Computed values

AsClMg2 (11-20) (R3m, No. 160), 6.5 Å slab
functional: SevenNet-l3i5 (machine-learned potential)
surface energy: 0.29 J/m²